* amorphous AsSeS (atomic ratio As:Se:S = 36:59:5): DFT-r2SCAN (remark: a learned potential made the glass) static k value 11.8
* amorphous Si66Li19Zr15 oxide: DFT-r2SCAN (remark: a learned potential made the glass) static k value 6.48
* amorphous As9Se91: r2SCAN+rVV10 (remark: a learned potential made the glass) ρ 4.245 g/cc, Young's modulus of elasticity 12.3 GPa, mean number of nearest neighbours 2.10, bond length averaged over all bonds 2.375 Å, formation energy E_f 0.0618 eV/atom
* amorphous C58H42 at 1.944 g/cm³: r2SCAN+rVV10 (remark: a learned potential made the glass) Young's modulus of elasticity 140 GPa, mean number of nearest neighbours 3.41, bond length averaged over all bonds 1.465 Å, formation energy E_f 0.180 eV/atom, calculated pressure 11 GPa
* amorphous SiTe (atomic ratio Si:Te = 43:57): r2SCAN with HSE06's shift (remark: a learned potential made the glass; this method failed a lab check: Tauc gap, between like materials) computed Tauc gap 1.31 eV
* amorphous Hf90La10 oxide: DFT-r2SCAN (remark: a learned potential made the glass) static k value 19.4
* amorphous B–Si–O–N (20.5 at.% B, 17.4 at.% Si, 55.3 at.% O and 6.8 at.% N): r2SCAN+rVV10 (remark: a learned potential made the glass) ρ 2.100 g/cc, Young's modulus of elasticity 51.0 GPa, average number of nearest neighbors per cation 3.43, bond length averaged over all bonds 1.518 Å, formation energy E_f -2.50 eV/atom
* amorphous Al–B–Si–O (21.6 at.% Al, 9.6 at.% B, 7.3 at.% Si and 61.5 at.% O): DFT-r2SCAN (remark: a learned potential made the glass) static k value 6.54
* amorphous Ge49S40Se11: r2SCAN with HSE06's shift (remark: a learned potential made the glass; this method failed a lab check: Tauc gap, between like materials) computed Tauc gap 0.892 eV
* amorphous Fe59B21P20: DFT-r2SCAN (remark: a learned potential made the glass) ρ 6.603 g/cc, mean number of nearest neighbours 11.0, bond length averaged over all bonds 2.414 Å, formation energy E_f -0.0878 eV/atom
* amorphous Zr59Hf34Ba7 oxide: DFT-r2SCAN (remark: a learned potential made the glass) static k value 20.9
* amorphous AsSbTeSe (atomic ratio As:Sb:Te:Se = 10:30:42:18): r2SCAN+rVV10 (remark: a learned potential made the glass) ρ 5.596 g/cc, Young's modulus of elasticity 21.1 GPa, mean number of nearest neighbours 2.61, bond length averaged over all bonds 2.779 Å, formation energy E_f -0.0221 eV/atom
* amorphous Ta–Ti–Al–O (11.6 at.% Ta, 11.6 at.% Ti, 9.9 at.% Al and 66.9 at.% O): r2SCAN+rVV10 (remark: a learned potential made the glass) ρ 5.398 g/cc, Young's modulus of elasticity 118 GPa, average number of nearest neighbors per cation 5.32, bond length averaged over all bonds 1.917 Å, formation energy E_f -3.15 eV/atom
* amorphous CoFeP (atomic ratio Co:Fe:P = 48:30:22): DFT-r2SCAN (remark: a learned potential made the glass) ρ 7.646 g/cc, mean number of nearest neighbours 12.1, bond length averaged over all bonds 2.516 Å, formation energy E_f -0.154 eV/atom
* amorphous In–Ga–Sn–Zn–O (14.7 at.% In, 11.5 at.% Ga, 7.5 at.% Sn, 6 at.% Zn and 60.3 at.% O): DFT-r2SCAN (remark: a learned potential made the glass) static k value 14.3
* amorphous Ta60Ti40 oxide: DFT-r2SCAN (remark: a learned potential made the glass) static k value 23.8